Computed values

Task: estimate the DFT (r2SCAN) result for CrMn6SnN2 (P4/mmm, No. 123).
Answer: average net Bader charge per Cr atom 0.61 e, average net Bader charge per Mn atom 0.56 e, average net Bader charge per Sn atom -0.67 e and average net Bader charge per N atom -1.67 e

Q: What does DFT (r2SCAN) give for Ca5Pd2Ga (I4/mcm)?
A: The interband contribution to ε2 at 0.5 eV is 68, the interband contribution to ε2 at 0.75 eV is 44, the interband contribution to ε2 at 1 eV is 35, the interband contribution to ε2 at 1.25 eV is 32, the interband contribution to ε2 at 1.5 eV is 23 and the interband contribution to ε2 at 2 eV is 11.

Q: What does r2SCAN+rVV10 shifted to the HSE06 gap give for Cs2HgIBr3 (P21/m, No. 11)?
A: The nb(589 nm) is 1.88, the 589 nm refractive index along an indicatrix axis inclined at 38° to a is 1.89 and the refractive index n for 589 nm light polarised at 16° to the c axis is 1.98.

Q: What does r2SCAN+rVV10 shifted to the HSE06 gap give for Cs6NiSi2S8 (P-1, No. 2)?
A: The 589 nm refractive index along an indicatrix axis inclined at 28° to a is 1.87, the refractive index n for 589 nm light polarised at 45° to the c axis is 1.89 and the refractive index at 589 nm in another direction 45° from the c axis is 1.99.

Task: estimate the r2SCAN shifted to the HSE06 gap result for SrBi2B4O10 (P-1).
Answer: static refractive index n(0) 1.89, ε_inf 3.58, refractive index at a wavelength of 589 nm 1.93, long-wavelength Δn 0.061, birefringence at 589 nm 0.065 and Abbe no. 33

Task: estimate the DFT (r2SCAN) result for Y6Ir2Sn (Immm, No. 71).
Answer: N(EF) with SOC 0.57 per eV per atom

Task: estimate the r2SCAN+rVV10 shifted to the HSE06 gap result for Cs4CuAgAs2 (C2/m, No. 12).
Answer: nb(589 nm) 2.62, 589 nm refractive index along an indicatrix axis inclined at 45° to a 3.35 and refractive index n for 589 nm light polarised at 43° to the c axis 3.55

Q: What does DFT (r2SCAN) give for URuSb (P-62m, No. 189)?
A: The shortest Ru–Sb bond length is 2.77 Å and the shortest U–Ru bond length is 3.00 Å.

Task: estimate the r2SCAN+rVV10 result for Na2EuInSb2 (Pmc21, No. 26).
Answer: N(EF) with SOC 0.42 per eV per atom

Task: estimate the DFT (r2SCAN) result for LaCuGaGe2 (I-4m2, No. 119).
Answer: Bader volume averaged over La sites 22.6 Å^3, Bader volume averaged over Cu sites 15.2 Å^3, Bader volume averaged over Ga sites 16.6 Å^3 and Bader volume averaged over Ge sites 21.5 Å^3

Task: estimate the DFT (r2SCAN) result for Y2Mg3Pd2 (C2/m, No. 12).
Answer: bulk modulus 68 GPa

Task: estimate the r2SCAN+rVV10 result for YB (Cmcm, No. 63).
Answer: bare intraband plasma frequency ħω_p 4.55 eV, smallest eigenvalue of the unscreened plasma frequency tensor 3.59 eV, energy of the lowest plasmon mode 14.85 eV, −ε′/ε″ (633 nm) 0.19, αs (opaque sample) 47 % and visible transmittance T_vis at a film thickness of 10 nm 42 %

Task: estimate the r2SCAN+U result for Fe23O25 (P-1, No. 2).
Answer: 24 component of the elastic stiffness tensor in Voigt notation 14.8 GPa, 25 component of the elastic stiffness tensor in Voigt notation -0.9 GPa, 26 component of the elastic stiffness tensor in Voigt notation 10.3 GPa, 34 component of the elastic stiffness tensor in Voigt notation -1.1 GPa, 35 component of the elastic stiffness tensor in Voigt notation -3.3 GPa and 36 component of the elastic stiffness tensor in Voigt notation 7.9 GPa

Task: estimate the DFT (r2SCAN) result for Hf4ZnC2As (P-6m2).
Answer: Hf 5d orbital occupancy per atom 3.0, Zn 3d orbital occupancy per atom 9.9, occupied Zn 3d band centre relative to EF -6.90 eV, C 2p orbital occupancy per atom 3.4, occupied C 2p band centre relative to EF -3.47 eV and As 4s orbital occupancy per atom 1.5

Task: estimate the DFT (r2SCAN) result for CsNO3-II.
Answer: formation energy from the elements -1.07 eV per atom
In experiments on it, the formation enthalpy is -118.11 kcal/mol (298 K).

Task: estimate the DFT (r2SCAN) result for Ca2RhPd3Ga4 (P-4m2, No. 115).
Answer: shortest Pd–Ga bond length 2.48 Å, shortest Rh–Ga bond length 2.48 Å and shortest Ca–Pd bond length 3.24 Å

Q: What does r2SCAN+rVV10 shifted to the HSE06 gap give for La3AsTe6 (Cmc21)?
A: The index of refraction along a at a wavelength of 589 nm is 3.88, the nb(589 nm) is 3.04 and the RI at 589 nm (along c) is 4.54.

Task: estimate the r2SCAN+rVV10 result for Y10IrSb5 (Pmc21, No. 26).
Answer: Y 4d PDOS at EF (states/eV/Y atom) 0.76, Ir 5d PDOS at EF (states/eV/Ir atom) 0.19, Sb 5s PDOS at EF (states/eV/Sb atom) 0.009 and Sb 5p PDOS at EF (states/eV/Sb atom) 0.098

Q: What does r2SCAN+rVV10 give for NaSrGaP2 (C2/m, No. 12)?
A: The E above hull is 89 meV atom⁻¹, the cohesion energy is 3.40 eV per atom and the D_calc is 3.29 g/cc.

Task: estimate the DFT (r2SCAN) result for Lu2W3O12 (C2/c, No. 15).
Answer: 11 component of the elastic stiffness tensor in Voigt notation 171 GPa, 12 component of the elastic stiffness tensor in Voigt notation 33.6 GPa, 13 component of the elastic stiffness tensor in Voigt notation 64.7 GPa, 22 component of the elastic stiffness tensor in Voigt notation 135 GPa, 23 component of the elastic stiffness tensor in Voigt notation 65.0 GPa and 33 component of the elastic stiffness tensor in Voigt notation 155 GPa

Q: What does r2SCAN+rVV10 give for GaGeAsSe (P3m1, No. 156)?
A: The bulk modulus divided by modulus of rigidity is 1.53, the P-wave velocity VP is 3.49 km/s, the sound velocity vT (shear mode) is 2.06 km/s, the mean sound velocity vm is 2.29 km/s, the characteristic Debye temperature Θ is 235 K and the minimum lattice thermal conductivity is 0.50 W/m·K.

Task: estimate the r2SCAN+rVV10 result for BaPdThSe3 (Cmcm, No. 63).
Answer: mean atomic volume 26.6 A^3/atom

Task: estimate the r2SCAN+rVV10 result for RbK3Au2As2 (Pm).
Answer: shortest Au–As bond length 2.50 Å, shortest K–As bond length 3.33 Å and shortest Rb–K bond length 3.42 Å

Task: estimate the DFT (r2SCAN) result for Sr2Pd3PtSn4 (P-4m2, No. 115).
Answer: mean atomic volume 23.2 A^3/atom